DFT results

Formula  Space group  Case  Functional  Remark  Midgap formation energy [eV]
ilmenite-type MgGeO3  R-3, No. 148  Al substituting for Ge (Al_Ge), defect formation energy minimized over growth conditions  r²SCAN with HSE06 band edges  further charges may be stable  0.63
MgHf2O5  Cmcm, No. 63  O vacancy defect (v_O), Wyckoff site 8f, x = 0, y = 0.05, z = 0.11, optimal growth conditions for forming this defect  r²SCAN with HSE06 band edges  further charges may be stable  -0.03
BaGa(BO3)F2  P63/m, No. 176  Mg substituting for Ga (Mg_Ga), defect formation energy minimized over growth conditions  r²SCAN with HSE06 band edges  further charges may be stable  0.26
Ba3O9Sc4  R-3m  samarium atom occupying a scandium lattice site, 6c site at fractional coordinates (0, 0, 0.16), growth optimized for forming this defect  r²SCAN with HSE06 band edges  further charges may be stable  0.48
GaVO4  Cmcm  Si on V's site, in the growth that favours it most  r²SCAN with HSE06 band edges  -  1.55
In3GaO6  R-3, No. 148  Cl substituting for O (Cl_O), Wyckoff site 18f, x = 0.02, y = 0.2, z = 0.4, optimal growth conditions for forming this defect  r²SCAN with HSE06 band edges  further charges may be stable  0.09
Ba2GeO4  P21/c, No. 14  K substituting for Ba (K_Ba), at (0.32, 0.66, 0.58), Wyckoff 4e, for the growth condition that minimizes the defect's E_f  r²SCAN with HSE06 band edges  -  -0.51
SrMgSi  Pnma, No. 62  interstitial Sr (Sr_i), defect formation energy minimized over growth conditions  r²SCAN with HSE06 band edges  further charges may be stable  3.24
BaHf2O5  C2/m, No. 12  La substituting for Ba (La_Ba), 4i site at (0.15, 0, 0.5), under the growth conditions most favorable for the defect  r²SCAN with HSE06 band edges  further charges may be stable  -1.50
SrCuAs  P63/mmc, No. 194  Gd substituting for Sr (Gd_Sr), defect formation energy minimized over growth conditions  r²SCAN with HSE06 band edges  further charges may be stable  1.06
SrLaMgTaO6  Pc, No. 7  Co substituting for Mg (Co_Mg), defect formation energy minimized over growth conditions  r²SCAN with HSE06 band edges  further charges may be stable  0.20
BaSi2O2N2  Pbcn  La on Ba's site, in the growth that favours it most  r²SCAN with HSE06 band edges  further charges may be stable  -0.30
Ba2Nb2O7  Cmc21, No. 36  Ti substituting for Nb (Ti_Nb), 4a site, fractional coordinates 0, 0.44, 0.99, growth limit where the defect forms most readily  r²SCAN with HSE06 band edges  further charges may be stable  0.43
Ta2O5  Cm, No. 8  Cl substituting for O (Cl_O), 2a site, fractional coordinates 0.59, 0, 0.37, growth limit where the defect forms most readily  r²SCAN with HSE06 band edges  further charges may be stable  0.38
As2TeSe2  C2/m, No. 12  Te on the Se site (Te_Se), 4i site at (0.14, 0, 0.97), under the growth conditions most favorable for the defect  r²SCAN+rVV10 with HSE06 band edges  -  -0.01
CsSm(CO3)2  C2/c, No. 15  Tm substituting for Sm (Tm_Sm), defect formation energy minimized over growth conditions  r²SCAN with HSE06 band edges  -  0.18
Ge(TeO3)2  P21/c, No. 14  Sb substituting for Ge (Sb_Ge), defect formation energy minimized over growth conditions  r²SCAN with HSE06 band edges  -  0.11
RbNbO3  P4mm  Mo on Nb's site, in the growth that favours it most  r²SCAN with HSE06 band edges  further charges may be stable  -0.27
alpha-Bi2O3  -  Pb substituting for Bi (Pb_Bi), at (0.02, 0.18, 0.36), Wyckoff 4e, for the growth condition that minimizes the defect's E_f  r²SCAN with HSE06 band edges  -  0.06
Y6MoO12  R-3, No. 148  Mn substituting for Mo (Mn_Mo), defect formation energy minimized over growth conditions  r²SCAN with HSE06 band edges  -  1.67
SiP2O7  P63/m, No. 176  N substituting for O (N_O), Wyckoff 2c, x = 1/3, y = 2/3, z = 0.25, under growth conditions that most favour this defect  r²SCAN with HSE06 band edges  -  0.97
bixbyite La2O3  -  Ca substituting for La (Ca_La), Wyckoff 24d, x = 0.28, y = 0, z = 0.25, optimal growth conditions for forming this defect  r²SCAN with HSE06 band edges  further charges may be stable  0.12
Mg2SiO4  P-3m1, No. 164  F substituting for O (F_O), 6i site at (0.19, 0.81, 0.22), under the growth conditions most favorable for the defect  r²SCAN with HSE06 band edges  -  0.68
CuC2N3  Cmcm, No. 63  Mg substituting for Cu (Mg_Cu), atomic chemical potentials pinned by the products of host decomposition  r²SCAN+rVV10 with HSE06 band edges  -  0.93